Calculated properties

According to r²SCAN, a tin–beryllium defect pair (Sn(Ga)–Be(Ga)) in GaAs (charge 0, atom: Be with 4 As at 2.29 to 2.30 Å, part of the defect) has a net Bader charge on Be in the ground state of 1.54 e.
According to r²SCAN, Be(i) diffusion in NbSi2 in P6_222, no. 180 has a QTAIM charge of Be in the ground-state configuration of 1.31 e, a magnetic moment of the beryllium atom in the minimum-energy configuration of 0 Bohr magnetons, a ΔV_rel (ground state) of 9.1 Å3, a nearest beryllium-silicon separation in the lowest-energy state of 2.05 Å and a nearest beryllium-niobium separation in the lowest-energy state of 2.62 Å.
According to r²SCAN, a tin–beryllium defect pair (Sn(Ga)–Be(Ga)) in GaN (charge 0, atom: Be with 4 N at 1.79 to 1.86 Å, part of the defect) has a net Bader charge on Be in the ground state of 1.71 e.
According to r²SCAN, beryllium replacing nitrogen in TiN in Fm-3m, no. 225 has a Be Bader charge of -0.65 e, a local magnetic moment on Be of 0 Bohr magnetons, a trace of the relaxation volume tensor of 5.1 Å3 and a minimum Be-Ti distance of 2.18 Å.
At the r²SCAN level, Be migration by the vacancy mechanism in Mo2C in Pbcn (on Mo's site, paired with a vacancy of Mo, axes a < c < b) shows a net Bader charge of the Be atom in the transition state of 1.62 e, a magnetic moment of Be at the transition state of 0.01 Bohr magnetons, a V_rel (saddle point) of -10.2 Å3 and a nearest beryllium-carbon distance at the transition state of 1.84 Å.
According to r²SCAN, beryllium diffusion via vacancies in Mo in Im-3m, no. 229 (on the Mo sublattice, in a pair with one Mo vacancy) has a net Bader charge of the Be atom in the transition state of 0.70 e, a magnetic moment of Be at the transition state of 0 Bohr magnetons, a V_rel (saddle point) of -11.2 Å3 and a nearest beryllium-molybdenum distance at the transition state of 2.67 Å.
According to r²SCAN, beryllium replacing nitrogen in NbN in P-6m2, no. 187 has a Be Bader charge of 0.99 e, a local magnetic moment on Be of 0 Bohr magnetons, a trace of the relaxation volume tensor of 4.7 Å3, a minimum Be-Nb distance of 2.27 Å and a minimum Be-N distance of 2.90 Å.